Calculated properties

Crystal  Symmetry  System  experiment  Method  Remark  Result
monoclinic Fe₂Ni₃  C2/m  -  -  r²SCAN+rVV10  -  shear modulus G 78 GPa; Young's modulus 207 GPa
(101̄0)-oriented hexagonal Y₂CSe surface  P6₃/mmc  -  -  r²SCAN+rVV10  -  surface energy γ 1.20 J/m^2
ilmenite-type magnesium metastannate  -  -  MgSnO3 (phase not stated): optical gap 3.38 eV (film, direct allowed, spray-deposited from 1:1 Mg:Sn solution, annealed at 500 C, Tauc plot)  G0W0 with the Bethe-Salpeter equation (from r²SCAN)  estimated for the indirect exciton, with the direct one at 5.25 eV  theoretical Eg^opt (G0W0+BSE) 5.04 eV
Ruddlesden-Popper Ca₃Ti₂O₇  -  tin on the calcium site  -  the study of a defect in HSE06 (with r²SCAN's lattice and size correction)  -  EC − ED (HSE06) 0.62 eV; deepest defect transition level measured from the nearer of the VBM and CBM (HSE06) 0.62 eV
rhombohedral ZnAlSbTe  R3m  neutral tellurium vacancy  -  r²SCAN+rVV10  -  total magnetic moment change ΔM upon vacancy formation 0.00 Bohr magnetons
rhombohedral BaCdHf₇O₁₆  R3  -  -  r²SCAN0  -  theoretical band gap 5.96 eV
Fe2Co3Ga  P-3m1  -  -  DFT-r2SCAN  -  shear modulus G 112 GPa; Young's modulus 284 GPa
monoclinic CuHg₂InSe₄  Cm  -  -  r²SCAN+rVV10  -  theoretical band gap 0.00 eV
orthorhombic La₅RhGa₂  Pbam  interstitial carbon  -  DFT-r2SCAN  -  binding energy Eb of one inserted C atom -0.09 eV; change in cell volume induced by one extra carbon atom 2.4 Å^3; C-induced change in net cell magnetic moment (one atom added) 0.00 Bohr magnetons
(100)-oriented monoclinic Cs₂SiB₄O₉ surface  C2  -  -  DFT-r2SCAN  -  surface energy γ 0.65 J/m^2
Ge5Te6  C2/m  -  -  DFT-r2SCAN  -  volume 27.5 Å3/atom
(211)-oriented FeB-type hafnium monosilicide surface  -  -  -  DFT-r2SCAN  -  vacuum work function 3.84 eV
tetragonal rubidium tetraperoxoniobate  I4̄2m  -  -  r²SCAN+rVV10  -  shear modulus G 17 GPa; Young's modulus 46 GPa
tetragonal cobalt dioxide  I4/m  -  -  DFT-HSE06  -  theoretical band gap 1.79 eV
2H-tantalum(IV) sulfide  P6₃/mmc  -  -  r²SCAN+rVV10  -  area-normalized exfoliation energy 22.54 meV Å⁻²
orthorhombic RbHf₂Se₆  Immm  -  -  DFT-r2SCAN  -  K0 49 GPa